r²SCAN on r²SCAN+rVV10 geometries gives reacted Ta(NMe2)5 (split into C8H24N4Ta (on Si and Ti) and C2H6N (on Ti)) on bare C54-TiSi2(001) (coverage 0.64 per nm²) (remark: the thin slab distorts; the surface is metastable, as it has a lower form; other products may be lower) a Φ (with adsorbate) of 3.09 eV.
CCSD(T)//ωB97X-D3(BJ) predicts that the abstraction reaction SiHCl$_3$ + Cl → SiCl$_3$ + HCl in the gas phase (remark: the same calculation in ωB97M-V missed its lab check on activation energies) has a ΔH‡ (298 K, doublet path, vs. separated reactants) of -0.7 kJ/mol.
RPBE//rev-vdW-DF2 predicts that the reaction MoF5* + AlH2* → MoF4* + AlH2F* on Mo(110) (remark: this method puts whole depositions too far uphill) has a reaction energy E$_{rxn}$, non-interacting separate adsorbates of -1.41 eV.
DD-PBE0 on HSE06 geometries gives a complex of an interstitial hydrogen atom and a missing magnesium atom ($\mathrm{H_{i}}$–$\mathrm{V_{Mg}}$) in periclase (MgO) (charge 0, spin 1/2, about C4v symmetry, nucleus: O with 6 Mg at 2.08 to 2.15 Å, 2.94 Å from the atom with the most spin, mean of 4 alike) (remark: HSE06, which gave the structure, may spread the hole too far) an isotropic ¹⁷O hyperfine constant A$_{iso}$ of -2.57 MHz, an electron–nuclear dipolar coupling constant T for ¹⁷O (A∥ = A$_{iso}$ + 2T) of -4.23 MHz, an oxygen-17 quadrupole coupling constant (QCC) of -0.66 MHz and an atomic spin population (Voronoi partitioning) of 0.022 electrons.
optB88-vdW//r²SCAN+rVV10 predicts that the reaction BuSH → SBu* + H* (by S-H scission, opening one of the surface's Si-O bonds; BuSH = butanethiol) on α-cristobalite SiO$_2$(101) surface with 4.9 Si-H groups per nm² (cell footprint 1.63 nm²) (remark: r2SCAN+rVV10 missed its lab check on barriers) has a surface reaction barrier starting from the adsorbed state of 1.75 eV and a transition-state energy relative to the separated reactants of 1.19 eV.
PBE0-D3(BJ)/SMD//B3LYP-D4 gives Sn–O bond cleavage in Sn(OH)$_3$-OSn(OH)$_3$ (SnO$_2$ cluster model) by HF$_2$⁻ and NH$_4$⁺ in aqueous solution (route starting with metal binding of the new group, in 1 M pre-associated etchant with 3 extra explicit solvent waters) (remark: this method missed its lab check; the change with temperature is unreliable; the metal has fewer neighbors than in many solids, so may react far more easily than its film; the metal may hold too few waters; ωB97M-V's barriers on metals are below measured ones; forms with a further bridge, which can be much lower, were left out) a log10 of the pseudo-first-order Eyring rate constant per bond in s⁻¹ at 80 °C and 1 mol/L preassociated etchant of 5.8.
TASK on r²SCAN geometries gives R3m InGaZnO$_4$ with 25% of the Zn atoms replaced by Si (3.1×10²¹ cm⁻³) (crystalline, separate Ga and Zn layers, periodic dopants (q = 0), undoped r2SCAN cell, w/o SOC) (remark: not checked against measurements) a calculated E$_g$ (undoped host) of 2.669 eV.
rev-vdW-DF2 gives CNH adsorbed on Si-terminated tetragonal MoSi2(112) a shortest C–Si bond length between adsorbate and surface of 1.86 Å, a shortest C–Mo bond length between adsorbate and surface of 2.22 Å, a shortest N–Si bond length between adsorbate and surface of 1.90 Å, a shortest N–Mo bond length between adsorbate and surface of 2.25 Å, an intramolecular C–N bond length of the adsorbed species of 1.43 Å and an intramolecular N–H bond length of the adsorbed species of 1.03 Å.
r2SCAN predicts that an O atom (bonded to 1 In, 1 Ga and 2 Zn at 1.82 to 2.40 Å) in low-density non-crystalline InGaZnO$_4$ (mass density 4.75 g/cm³) (defect-free, melt-quenched sample 7) (remark: such values missed their lab check; a learned potential made the glass) has a C_Q(¹⁷O) of 2.80 MHz and a quadrupolar asymmetry parameter η$_Q$ of 0.87.
LAK on r²SCAN geometries predicts that crystalline silicon (Fd-3m) with 7.7×10²⁰ cm⁻³ of tellurium impurities occupying 1.56% of the lattice sites (periodically doped with neutral impurities, r2SCAN cell parameters from before doping, excluding SOC) (remark: not checked against measurements) has a scattering potential of the dopant for conduction electrons (product of cell volume and r.m.s. matrix element, wave vector change 0.58 Å⁻¹, 0.04 eV from the band edge) of 28 eV Å³.
r²SCAN with HSE06 band edges predicts that an erbium dopant on a silicon site ($\mathrm{Er_{Si}}$) in zinc-blende Ge$_{0.5}$Si$_{0.5}$ (remark: not converged with the cell's size; a charge may not be stable; such peaks were too low in GaN; this method missed its lab check on levels) has a photoluminescence peak energy for radiative recombination of a conduction-band electron with the defect in charge state 0 of 0.37 eV.
detailed balance with unit sticking on RPBE//rev-vdW-DF2 gives AlCpCl2 adsorbed on Al-terminated θ-CuAl2(001) (remark: the same calculation in rev-vdW-DF2 missed its lab check on binding energies) a base-10 logarithm of the desorption rate constant in s⁻¹ at 200 °C of 8.9, a base-10 logarithm of the desorption rate constant in s⁻¹ at 300 °C of 10.2 and a base-10 logarithm of the desorption rate constant in s⁻¹ at 400 °C of 11.1.
r2SCAN gives tetragonal (P42/nmc) HfO2 with Sn on 6.25% of the cation sites (clamped to the polar phase's (001) plane at -2% biaxial strain, in its own lowest orientation, one quasi-random Hf30Sn2O64 cell) (remark: the same calculation in r2SCAN+rVV10 missed its lab check; the tetragonal cell is distorted, and is tetragonal only on average) a direction-averaged clamped-strain static permittivity of 32.1, a static ε$_{zz}$ at fixed strain (z along both the film normal and the fourfold axis) of 17.0, a smallest principal value of ε$_r$^S (static) of 17.0, an intermediate principal low-frequency dielectric constant at constant strain, ionic plus electronic of 33.0 and a maximum principal static dielectric constant, strain-clamped of 46.4.
RPBE//rev-vdW-DF2 gives CH3C(O)2CHC(C)O adsorbed on Ru(10-11) (remark: the same calculation in rev-vdW-DF2 missed its lab check) a formation energy taking CH$_4$(g), H$_2$O(g) and H$_2$(g) as reference states of 7.29 eV.
r²SCAN+rVV10 on rescaled rev-vdW-DF2 geometries predicts that one gallium atom incorporated on the silicon sublattice of CoSi at 3.0 Å below the Co/Si-terminated (100) face (remark: the same calculation in rev-vdW-DF2 missed its lab check on pure metals; the slab may have a lower magnetic state; the clean slab may be magnetic) has a substitution energy of Ga for Si (Ga referenced to gas-phase GaH$_3$ minus 3/2 H$_2$, Si to solid Si) of -0.77 eV.
RPBE//rev-vdW-DF2 predicts that Pd$_6$P [P2$_1$/c, no. 14] (remark: not checked against measurements; counts from a falsely ferromagnetic state of an element) has a heat of formation at 298 K from solid palladium and black phosphorus, with harmonic phonons of -0.322 eV atom⁻¹.
rev-vdW-DF2 predicts that the reaction Al(CH3CH(CH3)O)(N(CH3)2)* → Al(CH3CH(CH3)O)* + N(CH3)2* on Al-terminated Al3Ti(110) has a length of the breaking Al-N bond in the transition state of 3.05 Å, a rigid-slab imaginary frequency at the first-order saddle point, given as a positive number of 125 cm⁻¹, a q$_{ads}$(TS), net Bader charge of -0.89 e and a ΔZPE‡ (forward) of -0.05 eV.
transition-state theory on r²SCAN+rVV10 gives (cyclopentadienyl)tris(dimethylamido)hafnium adsorbed on a full inhibitor layer of pyridine (bound by pyridine → C5H4N* + ½ H2; 4.7 per nm²), less one molecule per cell, on clean W(110) (cell footprint 1.48 nm²) (remark: not checked against measurements; with estimated vibrations) an Arrhenius activation energy E$_a$,des for desorption of the intact molecule, T = 250 °C of 1.03 eV, a log10(ν$_{des}$ / s⁻¹) for desorption of the intact molecule at 250 °C of 19.1, a log10(k$_{des}$/s⁻¹) for molecular desorption at 150 °C of 6.9, a log10(k$_{des}$/s⁻¹) for molecular desorption at 250 °C of 9.2 and a log10(k$_{des}$/s⁻¹) for molecular desorption at 350 °C of 10.8.
r²SCAN+rVV10 on rescaled PBEsol geometries gives atomic Cl_ads on the (111) face of Cu [Fm$\bar{3}$m, no. 225] (non-reconstructed (557) slab, terraces 12.4 Å across, Cl at the (100)-type close-packed step, line density 1/(7.6 Å), Cl–Cu bonds: 2 to the step edge) (remark: not checked against measurements) an energy relative to the most stable terrace site of -0.31 eV.
r²SCAN+rVV10 predicts that a short-circuited thin-film capacitor of (001)-oriented P4mm BaTiO$_3$ contacted by the SrO planes of two SrRuO$_3$(001) electrodes (thickness 17 cation planes, terminated by TiO$_2$, in-plane biaxial strain -3%, SrRuO$_3$ in the cubic perovskite structure strained to match the ferroelectric, abrupt junctions, single-domain state, plane 1 at the interface that P points away from) (remark: not checked against measurements) has an out-of-plane polar displacement of cations relative to anions in cation layer 1 of 0.17 Å, an out-of-plane polar displacement of cations relative to anions in cation layer 2 of 0.19 Å, an out-of-plane polar displacement of cations relative to anions in cation layer 3 of 0.19 Å, an out-of-plane polar displacement of cations relative to anions in cation layer 4 of 0.18 Å, an out-of-plane polar displacement of cations relative to anions in cation layer 5 of 0.19 Å and an out-of-plane polar displacement of cations relative to anions in cation layer 6 of 0.17 Å.
CCSD(T)//PBE0-D3(BJ) gives the gas-phase reaction GeH3I → GeH3 + I a BDE at 298 K of 274.6 kJ/mol.
HISS predicts that a nitrogen dopant on an oxygen site ($\mathrm{N_{O}}$) in monoclinic HfO$_2$ [P2$_1$/c, no. 14] (at the O site with 3 Hf neighbors (average distance 2.08 Å), spin moment 1 μB in the +4 charge state and 0 μB in the +3 charge state, with the +3 charge state in a metastable structure) (remark: it has rearranged away from the named sites; one charge is never the lowest (negative U); such values missed their lab check) has a Franck–Condon relaxation energy in charge state +4 after a vertical transition from charge state +3 of 1.94 eV, a S (q = +4, from the q = +3 geometry) of 57, an effective vibrational energy ħΩ of the charge +4 state along the +4/+3 configuration coordinate of 31 meV, a Franck–Condon relaxation energy in charge state +3 after a vertical transition from charge state +4 of 1.88 eV, a S (q = +3, from the q = +4 geometry) of 40 and an effective vibrational energy ħΩ of the charge +3 state along the +4/+3 configuration coordinate of 43 meV.
r²SCAN+rVV10 gives AlMeCl2 adsorbed on bare CoSi2(111), ending in a Si-Co-Si trilayer (coverage 0.91 per nm², reacted: split into AlCl2 (on Co) and CH3 (on Si), 1 Al-C bond opened) (remark: not checked against measurements; counts from the monomer, though the vapour can be largely dimers; other products may be lower) an E$_{ads}$ for reactive adsorption from the gas phase (negative if exothermic) of -2.15 eV.
rev-vdW-DF2 predicts that cyclo[CH2CH2CH2CH2CHCH] adsorbed on Si-terminated Mo5Si3(110) has a change in zero-point energy upon adsorption of 0.02 eV, a total net Bader charge summed over the adsorbate atoms of -1.15 e, a ΔΦ$_{ads}$ at an area of 1.01 nm² per adsorbate of -0.72 eV and a largest harmonic frequency of the adsorbed species of 2969 cm⁻¹.
ωB97M-V without VV10//ωB97X-D3(BJ) predicts that gaseous Os(OH)3 (name: trihydroxoosmium) (remark: not checked against measurements) has a mean electronic polarisability at zero frequency of 8.32 Å3.
r²SCAN+rVV10 predicts that CaTiO$_3$ in its perovskite form (0% biaxial strain in the (111) film plane, Pnma symmetry) (remark: not checked against measurements; its symmetry isn't settled) has an O contribution to the valence band maximum of 0.96, a fractional contribution of titanium to the conduction band edge of 0.94 and a fractional contribution of oxygen to the conduction band edge of 0.05.
HISS + transition-state theory with r²SCAN prefactors predicts that missing oxygen atom in amorphous In-Zn oxide with an In-to-Zn atomic ratio of 1:1 (162-atom cell, configuration 1) (remark: a learned potential made the glass; not checked against measurements; corrected for the glass's own relaxation) has an E$_a$(D) of the defect (q = +2, 100–400 °C) of 1.30 eV and a log10 of the diffusion pre-exponential factor D$_0$ in cm²/s, charge state +2, 100 to 400 °C of -0.9.
r²SCAN+rVV10 predicts that wz-AlN:In,Lu with 8.33% In and 8.33% Lu as percentages of all cation sites (no applied stress, one SQS realization with cell contents Al$_{40}$In$_4$Lu$_4$N$_{48}$) has a stiffened longitudinal acoustic velocity along c of 8.89 km s⁻¹.
optB86b-vdW gives a parallel bilayer of BN in Ab Ab stacking (with +1% biaxial strain applied, stacking notation starts at the bottom, capitals mark anions) (remark: not checked against measurements; sensitive to the choice of valence shells) an energy relative to Ab Bc stacking of 28.60 meV per unit cell and a d$_{int}$ (distance between the layers' facing atomic planes) of 3.556 Å.
ωB97X-D3(BJ) gives gaseous InMe3(C2H4)⁻ (doublet, anion of: (ethylene)trimethylindium) a charge on the In atom from Hirshfeld population analysis (HPA) of 0.45 e, a net charge on each methyl ligand from Hirshfeld population analysis of -0.34 e, a q$_{Hirshfeld}$(C2H4) of -0.43 e, an unpaired spin population on indium from Hirshfeld analysis of 0.09, a spin population (Hirshfeld) of each Me ligand of 0.01 and a Hirshfeld spin population on the ethylene ligand of 0.87.
r2SCAN gives an interstitial carbon atom ($\mathrm{C_{i}}$) in β-Si$_3$N$_4$ (net charge +4 e) (remark: such values missed their lab check) a defect-induced change in the 1s binding energy of one nitrogen atom 1.3 Å from the center of the defect (initial-state model, relative to the perfect crystal) of 4.42 eV, a N 1s binding-energy shift from the defect-free crystal in the initial-state approximation (average of 2 atoms 1.4 Å from the defect center) of 5.01 eV, a Si 2p binding-energy shift from the defect-free crystal in the initial-state approximation (average of 2 atoms 2.2 Å from the defect center) of 3.01 eV, a Si 2p binding-energy shift from the defect-free crystal in the initial-state approximation (average of 2 atoms 2.6 Å from the defect center) of 2.51 eV, a Si 2p binding-energy shift from the defect-free crystal in the initial-state approximation (average of 2 atoms 2.8 Å from the defect center) of 2.36 eV and a N 1s binding-energy shift from the defect-free crystal in the initial-state approximation (average of 2 atoms 2.8 Å from the defect center) of 2.24 eV.
CCSD(T)//ωB97X-D3(BJ) predicts that the appearance of H⁺ from gaseous CHBrI$_2$ under electron impact (co-products: CBrI$_2$ + 2 e⁻) has a thermodynamic threshold energy at 0 K of 17.49 eV.